Simulation summary

With r2SCAN meta-GGA, we obtain for SrY2Ir2 (I4/mmm) a field gradient Vzz (Sr) of 4.16 ×10²¹ V/m², a field gradient's asymmetry (Sr) of 0.00, a quadrupole coupling size (Sr) of 30.7 MHz, a highest NQR line (Sr) of 5.11 MHz, a field gradient Vzz (Y) of 2.51 ×10²¹ V/m² and a field gradient's asymmetry (Y) of 0.00.
Calculations on Hf2NiPd3 intermetallic (P4mm) with r2SCAN meta-GGA yield a field gradient Vzz (Ni) of -5.66 ×10²¹ V/m², a field gradient's asymmetry (Ni) of 0.00, a quadrupole coupling size (Ni) of 22.2 MHz and a highest NQR line (Ni) of 11.1 MHz.
With r2SCAN meta-GGA, we obtain for zirconium iron phosphide (ZrFeP) (P-62m) a field gradient Vzz (Zr) of 2.68 ×10²¹ V/m², a field gradient's asymmetry (Zr) of 0.49, a quadrupole coupling size (Zr) of 11.4 MHz, a highest NQR line (Zr) of 3.28 MHz, a field gradient Vzz (Fe) of -1.26 ×10²¹ V/m² and a field gradient's asymmetry (Fe) of 0.85.
Calculations on CaMgNi2Ge2 (P-3m1) with r2SCAN meta-GGA yield a field gradient Vzz (Ge) of 3.24 ×10²¹ V/m², a field gradient's asymmetry (Ge) of 0.00, a quadrupole coupling size (Ge) of 15.4 MHz and a highest NQR line (Ge) of 2.56 MHz.
Calculations on Sr3Cu2 (R-3) with r2SCAN meta-GGA yield a field gradient Vzz (Cu) of -2.43 ×10²¹ V/m², a field gradient's asymmetry (Cu) of 0.73, a quadrupole coupling size (Cu) of 12.9 MHz and a highest NQR line (Cu) of 7.00 MHz.
Calculations on rubidium indium hafnium chloride (RbInHfCl6) (P-31c) with r2SCAN+rVV10 yield a field gradient Vzz (Cl) of 6.97 ×10²¹ V/m², a field gradient's asymmetry (Cl) of 0.37, a quadrupole coupling size (Cl) of 13.8 MHz and a highest NQR line (Cl) of 7.04 MHz.
With r2SCAN+rVV10, we obtain for C8H3ClN3OS4 (Pna2_1) a field gradient Vzz (O) of -14.6 ×10²¹ V/m², a field gradient's asymmetry (O) of 0.37, a quadrupole coupling size (O) of 9.05 MHz, a highest NQR line (O) of 2.65 MHz, a field gradient Vzz (Cl) of 35.2 ×10²¹ V/m² and a field gradient's asymmetry (Cl) of 0.06.
With r2SCAN meta-GGA, we obtain for WPt3 intermetallic (I4/mmm) a field gradient Vzz (W) of 5.47 ×10²¹ V/m² and a field gradient's asymmetry (W) of 0.00.
Calculations on strontium copper germanide (Sr2CuGe3) (Fmmm) with r2SCAN meta-GGA yield a field gradient Vzz (Cu) of 4.50 ×10²¹ V/m², a field gradient's asymmetry (Cu) of 0.03, a quadrupole coupling size (Cu) of 23.9 MHz and a highest NQR line (Cu) of 12.0 MHz.
Calculations on strontium tantalum sulfide (SrTa2S6) (C2/m) with r2SCAN+rVV10 yield a field gradient Vzz (Sr) of 3.29 ×10²¹ V/m², a field gradient's asymmetry (Sr) of 0.42, a quadrupole coupling size (Sr) of 24.3 MHz, a highest NQR line (Sr) of 3.99 MHz, a field gradient Vzz (Ta) of 11.1 ×10²¹ V/m² and a field gradient's asymmetry (Ta) of 0.51.
With r2SCAN+U, we obtain for Cu2Fe3P6TeO24 (P1) a field gradient Vzz (Te) of -2.67 ×10²¹ V/m² and a field gradient's asymmetry (Te) of 0.85.
With r2SCAN+rVV10, we obtain for C7H12O10PbS (P-1) a field gradient Vzz (Pb) of -16.5 ×10²¹ V/m², a field gradient's asymmetry (Pb) of 0.14, a field gradient Vzz (S) of -1.64 ×10²¹ V/m², a field gradient's asymmetry (S) of 0.30, a quadrupole coupling size (S) of 2.75 MHz and a highest NQR line (S) of 1.39 MHz.
With r2SCAN meta-GGA, we obtain for Y2Sc intermetallic (C2/m) a field gradient Vzz (Sc) of 1.73 ×10²¹ V/m², a field gradient's asymmetry (Sc) of 0.55, a quadrupole coupling size (Sc) of 9.20 MHz and a highest NQR line (Sc) of 1.91 MHz.
Calculations on C12H12BrIO2 (P-1) with r2SCAN+rVV10 yield a field gradient Vzz (I) of 107 ×10²¹ V/m², a field gradient's asymmetry (I) of 0.02, a quadrupole coupling size (I) of 1775 MHz, a highest NQR line (I) of 532 MHz, a field gradient Vzz (Br) of 74.1 ×10²¹ V/m² and a field gradient's asymmetry (Br) of 0.11.
With r2SCAN+U+rVV10, we obtain for C6H18N2O10Te2V2 (P2_1/c) a field gradient Vzz (N) of -2.90 ×10²¹ V/m², a field gradient's asymmetry (N) of 0.26, a quadrupole coupling size (N) of 1.43 MHz, a highest NQR line (N) of 1.17 MHz, a field gradient Vzz (V) of 5.99 ×10²¹ V/m² and a field gradient's asymmetry (V) of 0.57.
With r2SCAN+rVV10, we obtain for Sb2AsS4Cl (C2/m) a field gradient Vzz (As) of -1.88 ×10²¹ V/m², a field gradient's asymmetry (As) of 0.52, a quadrupole coupling size (As) of 14.1 MHz, a highest NQR line (As) of 7.36 MHz, a field gradient Vzz (Cl) of -5.17 ×10²¹ V/m² and a field gradient's asymmetry (Cl) of 0.78.
With r2SCAN meta-GGA, we obtain for MgRh4Ga3 intermetallic (Pmmm) a field gradient Vzz (Mg) of 0.57 ×10²¹ V/m², a field gradient's asymmetry (Mg) of 0.86, a quadrupole coupling size (Mg) of 2.76 MHz and a highest NQR line (Mg) of 0.748 MHz.
Calculations on strontium zinc oxide (SrZnO2) (Pna2_1) with r2SCAN meta-GGA yield a field gradient Vzz (Sr) of -3.74 ×10²¹ V/m², a field gradient's asymmetry (Sr) of 0.91, a quadrupole coupling size (Sr) of 27.6 MHz, a highest NQR line (Sr) of 4.28 MHz, a field gradient Vzz (Zn) of -2.10 ×10²¹ V/m² and a field gradient's asymmetry (Zn) of 0.26.
Calculations on Ti4SnC3 (P63/mmc) with r2SCAN meta-GGA yield a field gradient Vzz (Sn) of -28.5 ×10²¹ V/m² and a field gradient's asymmetry (Sn) of 0.00.
Calculations on magnesium manganese indium sulfide (MgMnInS4) (Imma) with r2SCAN meta-GGA yield a field gradient Vzz (Mg) of -0.41 ×10²¹ V/m², a field gradient's asymmetry (Mg) of 0.26, a quadrupole coupling size (Mg) of 1.99 MHz, a highest NQR line (Mg) of 0.589 MHz, a field gradient Vzz (Mn) of 1.06 ×10²¹ V/m² and a field gradient's asymmetry (Mn) of 0.51.
With r2SCAN meta-GGA, we obtain for BaSrAuGeSi2 (Fmmm) a field gradient Vzz (Ba) of -4.34 ×10²¹ V/m², a field gradient's asymmetry (Ba) of 0.96, a quadrupole coupling size (Ba) of 24.8 MHz, a highest NQR line (Ba) of 14.2 MHz, a field gradient Vzz (Sr) of -1.25 ×10²¹ V/m² and a field gradient's asymmetry (Sr) of 0.96.
Calculations on rubidium magnesium zinc phosphide (RbMg2Zn2P3) (R-3m) with r2SCAN meta-GGA yield a field gradient Vzz (Rb) of -6.90 ×10²¹ V/m², a field gradient's asymmetry (Rb) of 0.00, a quadrupole coupling size (Rb) of 22.3 MHz, a highest NQR line (Rb) of 11.1 MHz, a field gradient Vzz (Mg) of 2.11 ×10²¹ V/m² and a field gradient's asymmetry (Mg) of 0.00.
With r2SCAN meta-GGA, we obtain for LaAgSn2 (Cmcm) a field gradient Vzz (La) of 1.29 ×10²¹ V/m², a field gradient's asymmetry (La) of 0.79, a quadrupole coupling size (La) of 6.45 MHz, a highest NQR line (La) of 1.29 MHz, a field gradient Vzz (Ag) of -3.09 ×10²¹ V/m² and a field gradient's asymmetry (Ag) of 0.06.
Calculations on lithium bismuth neptunium telluride (Li2BiNpTe4) (P2/m) with r2SCAN+rVV10 yield a field gradient Vzz (Bi) of 8.65 ×10²¹ V/m², a field gradient's asymmetry (Bi) of 0.29, a quadrupole coupling size (Bi) of 88.3 MHz and a highest NQR line (Bi) of 14.6 MHz.
Calculations on HfZr3W8 (R3m) with r2SCAN meta-GGA yield a field gradient Vzz (Hf) of -0.25 ×10²¹ V/m², a field gradient's asymmetry (Hf) of 0.00, a quadrupole coupling size (Hf) of 20.7 MHz and a highest NQR line (Hf) of 4.44 MHz.
With r2SCAN+U+rVV10, we obtain for sodium thallium nickel bromide (Na3Tl3NiBr8) (R-3m) a field gradient Vzz (Ni) of -0.164 ×10²¹ V/m², a field gradient's asymmetry (Ni) of 0.05, a quadrupole coupling size (Ni) of 0.642 MHz and a highest NQR line (Ni) of 0.321 MHz.
Calculations on copper magnesium telluride (Cu3MgTe4) (P-43m) with r2SCAN meta-GGA yield a field gradient Vzz (Cu) of -1.30 ×10²¹ V/m², a field gradient's asymmetry (Cu) of 0.00, a quadrupole coupling size (Cu) of 6.90 MHz, a highest NQR line (Cu) of 3.45 MHz, a field gradient Vzz (Mg) of 0.00 ×10²¹ V/m² and a field gradient Vzz (Te) of -11.5 ×10²¹ V/m².
Calculations on barium tin germanide (Ba5SnGe2) (I4/mcm) with r2SCAN meta-GGA yield a field gradient Vzz (Sn) of 1.56 ×10²¹ V/m², a field gradient's asymmetry (Sn) of 0.00, a field gradient Vzz (Ge) of 10.6 ×10²¹ V/m², a field gradient's asymmetry (Ge) of 0.10, a quadrupole coupling size (Ge) of 50.4 MHz and a highest NQR line (Ge) of 8.39 MHz.
Calculations on ZnSnAs2 (P-4m2) with r2SCAN+rVV10 yield a field gradient Vzz (As) of -17.1 ×10²¹ V/m², a field gradient's asymmetry (As) of 0.57, a quadrupole coupling size (As) of 128 MHz and a highest NQR line (As) of 67.6 MHz.
Calculations on iridium gallium germanide (IrGaGe2) (Cmcm) with r2SCAN meta-GGA yield a field gradient Vzz (Ga) of 15.8 ×10²¹ V/m², a field gradient's asymmetry (Ga) of 0.48, a quadrupole coupling size (Ga) of 65.3 MHz, a highest NQR line (Ga) of 33.9 MHz, a field gradient Vzz (Ge) of 5.28 ×10²¹ V/m² and a field gradient's asymmetry (Ge) of 0.45.
Calculations on strontium gallium telluride (SrGa2Te4) (Cccm) with r2SCAN+rVV10 yield a field gradient Vzz (Sr) of 1.88 ×10²¹ V/m², a field gradient's asymmetry (Sr) of 0.61, a quadrupole coupling size (Sr) of 13.8 MHz, a highest NQR line (Sr) of 2.24 MHz, a field gradient Vzz (Ga) of -0.91 ×10²¹ V/m² and a field gradient's asymmetry (Ga) of 0.62.
With r2SCAN+rVV10, we obtain for silver lead chloride (AgPbCl3) (Cm) a field gradient Vzz (Ag) of -2.75 ×10²¹ V/m², a field gradient's asymmetry (Ag) of 0.42, a field gradient Vzz (Pb) of 3.24 ×10²¹ V/m² and a field gradient's asymmetry (Pb) of 0.36.